First-principles data

Al₃As₂P [I-4m2] by DFT (r2SCAN) (remark: doubtful) → effective mass of electrons 0.32 mₑ
ScBi2S4Br [C2/m] by DD-PBE0+SOC → calculated direct band gap 2.253 eV
IrSi₅Ti₂ [C222], same cell size and shape as Ti₂IrAl₅ by TM → electronic density of states near the Fermi level (within about 0.2 eV) 0.540 states/eV per atom
In3GaAsSb3 [R3m] by DFT (PBEsol) → lowest ω_opt(Γ) (< 0 if imaginary) 28.43 cm⁻¹, mean phonon thermal conductivity κph at a temperature of 300 K 9.693 W m⁻¹ K⁻¹, lattice thermal conductivity κ⊥ (normal to c) at room temperature 10.05 W m⁻¹ K⁻¹, lattice thermal conductivity (κxx + κyy + κzz)/3 at room temperature with one isotope per element 9.747 W m⁻¹ K⁻¹
CCdN₂ [I-4m2] by DFT (PBEsol) → bulk modulus 64 GPa
InTi₅ [P4/mmm] by r2SCAN+SOC → electronic density of states near the Fermi level (within about 0.2 eV) 1.143 states/eV per atom
PtZnZr [P-62m] by DFT (r2SCAN) → electronic density of states near the Fermi level (within about 0.2 eV) 0.591 states/eV per atom, G_VRH 54.35 GPa, E_VRH 146.5 GPa, single-crystal elastic constant C11 239.8 GPa, single-crystal elastic constant C12 130.6 GPa, single-crystal elastic constant C13 134.0 GPa
NaLuPo2 [R-3m], +2.4% uniaxial strain along [11-20], other dimensions held by DFT (r2SCAN) → total (electronic + ionic) dielectric constant 16
Li2TiSe3 [Imm2] by DFT (PBEsol) (remark: doubtful) → effective mass of electrons 1.73 mₑ
Co₃TaTi₄ [P4/mmm] by DFT (r2SCAN) (remark: without LO-TO splitting) → ω_max(Γ) 321 cm⁻¹
BeScAlSe4 [I-4] by DFT (r2SCAN) (remark: without LO-TO splitting) → ω_max(Γ) 459 cm⁻¹
SrMg2Pb2 [I4/mmm] by DFT (r2SCAN) → lowest ω_opt(Γ) (< 0 if imaginary) 43.07 cm⁻¹
Hf₂NS [P6₃/mmc] by revTPSS → electronic density of states near the Fermi level (within about 0.2 eV) 0.396 states/eV per atom
CrN [P-62m] by optB88-vdW → magnetic moment 0.5 μ_B/atom
As₅Ga₆InSb₂ [Imm2], biaxial ε∥ = -1%, (001) plane by DFT (PBEsol) → lowest ω_opt(Γ) (< 0 if imaginary) 30.55 cm⁻¹
AuIn₂ [P4/mmm], same cell size and shape as PdIn₂ by optB88-vdW (remark: doubtful) → average Fermi velocity 10.48 10⁵ m/s
HfSiS4 [I41/amd] by DFT (LDA) → mean clamped-ion dielectric constant 8.756, mean long-wavelength refractive index 2.959, birefringence (ne − no) 0.240
PS₂ScSe₂ [C2] by hybrid DFT (HSE06) → calculated energy band gap 1.9 eV
AlB₂N₃ [P3m1] by DFT (r2SCAN) → V/N 7 Å3/atom
C₂CsCu [P4₂/mmc], +1.5% [110] uniaxial strain by DFT (r2SCAN) → elastic strain energy 0.095 meV per atom, uniaxial stress (tension positive) 0.075 GPa
Cs2MgGeCl6 [Fm-3m], on the lattice of Cs2CdGeCl6 by DFT (r2SCAN) (remark: without LO-TO splitting) → ω_max(Γ) 248 cm⁻¹
TaVGa2 [Amm2] by DFT (r2SCAN) → d_max from V to its first coordination shell 3.321 Å
BrI₂PZn₃ [Pm] by MACE-MPA-0+D3(BJ) (machine-learned potential) → ΔEf -0.7 eV per atom
Cd₅MgS₅Se [P3m1] by hybrid DFT (HSE06) → calculated direct band gap 2.354 eV